| compound | space group | functional | remark | excess enthalpy over a mechanical mixture of Amm2 MgRhZn and Amm2 LiRhZn [meV atom⁻¹] |
|---|---|---|---|---|
| LiMg3Rh4Zn4 | Cm | DFT (LDA) | doubtful: it includes the strain energy of another functional's geometry | 13.25 |